Simulation summary

FePtSi₂ in P4/mmm; MACE-MPA-0 (machine-learned potential); Voigt–Reuss–Hill shear modulus 17.23 GPa; Hill-averaged Young's modulus 50.43 GPa; single-crystal elastic constant C11 263.6 GPa; single-crystal elastic constant C12 192.6 GPa; single-crystal elastic constant C13 224.0 GPa; single-crystal elastic constant C33 291.5 GPa
CrCu3Te2Se2 in Cmm2; MACE-MPA-0 (machine-learned potential); Voigt–Reuss–Hill shear modulus 14.42 GPa; Hill-averaged Young's modulus 36.11 GPa; highest phonon frequency at q = 0 for the cell used in the calculation 294.8 1/cm; E_mix (ref. CrCu₃Se₄ and CrCu₃Te₄, both P-43m) -5.233 meV per atom; Poisson's ratio (Voigt–Reuss–Hill average) 0.252; polycrystalline longitudinal sound velocity 2.824 km s⁻¹